Calculated properties

Compound & Symmetry & Theory & Bulk modulus B$_{0}$ [GPa] \\
\hline
Mg5Ni & P4/mmm & DFT-PBEsol & 47 \\
Ba$_{7}$Sb$_{4}$O & C2/m & SevenNet-l3i5 (machine-learned potential) & 18 \\
ordered Ba$_{0.75}$Sr$_{0.25}$CuO$_{2}$ & Cm & MACE-MPA-0 (machine-learned potential) & 82 \\
K$_{2}$CdSbH & P2$_{1}$/m & DFT-PBEsol & 19 \\
K$_{2}$SBrCl$_{5}$ & I4mm & PET-MAD-S 1.6+D3(BJ) (machine-learned potential) & 20 \\
NbCoPtAl & F222 & DFT-PBEsol & 209 \\
Ir$_{2}$CoPt & P4mm & PET-OMat-S (machine-learned potential) & 232 \\
YLuBiSbO$_{8}$ & C2 & DFT-HSE06 & 151 \\
MgPt3 & Pm-3m & PET-OMat-S (machine-learned potential) & 180 \\
ordered ScZr$_{0.25}$Ti$_{0.75}$Co$_{2}$ & Pm-3m & DFT-PBEsol & 149 \\
SrYSb & I4/mmm & GAM & 34 \\
Fe$_{3}$RuP$_{4}$ & C2 & DFT-PBEsol & 220 \\
Co$_{6}$Zn$_{2}$CdSi$_{3}$ & Cmmm & DFT-r2SCAN & 193 \\
FePt$_{2}$Zn & P4/mmm & DFT-r2SCAN & 205 \\
Nb$_{8}$Mn$_{3}$Fe$_{5}$ & Pm-3m & SevenNet-l3i5 (machine-learned potential) & 197 \\
SrAuZn & Pnma & DFT-PBEsol & 56 \\